| formula | space group | theory | remark | magnetic moment [Bohr magnetons per atom] |
|---|---|---|---|---|
| Sc$_2$WC$_2$ | P-3m1 | DFT-r2SCAN | - | 0.00 |
| Sn2O3 | P21/c | DFT-r2SCAN | - | 0.00 |
| HfH$_2$S | R3m | r2SCAN+rVV10 | - | 0.00 |
| CaSmMgNbO$_6$ | Pc | DFT-r2SCAN | 4f moments left out | 0.00 |
| germanium disulfide | I-42d | DFT-HSE06 | - | 0.00 |
| TaTeS | P2$_1$/m | r2SCAN+rVV10 | - | 0.00 |
| Na$_2$H$_4$Te$_2$O$_7$ | P-1 | r2SCAN+rVV10 | - | 0.00 |
| Sc2TlS | R-3m | DFT-r2SCAN | - | 0.00 |
| CaW$_2$B$_6$ | Immm | DFT-PBEsol | - | 0.00 |
| cubic perovskite strontium zirconate | - | DFT-r2SCAN | - | 0.00 |
| beta-cadmium hydroxide | - | r2SCAN+D4 | - | 0.00 |
| KBaPO4 | Pnma | DFT-r2SCAN | - | 0.00 |
| SrGaGe | P6$_3$/mmc | rev-vdW-DF2 | - | 0.00 |
| Sc$_2$Ti$_2$O$_7$ | C2/c | r2SCAN+U+rVV10 | - | 0.00 |
| ferroelectric LiTaO3 | R3c | PBE0 | - | 0.00 |
| SrZnF$_4$ | Cmc2$_1$ | r2SCAN+rVV10 | - | 0.00 |